Calculations on an interfacial O-vacancy–NH complex at the monoclinic HfO2(001)/amorphous SiO2 interface (2.0 Å into the amorphous SiO2 from interface 1) with hybrid DFT (HSE06) (remark: one site in one model; a metastable level; this method missed its lab check) yield a CTL (+3/+2) relative to the m-HfO2 VBM of 2.03 eV and a CTL (+2/+1) relative to the m-HfO2 VBM of 1.63 eV.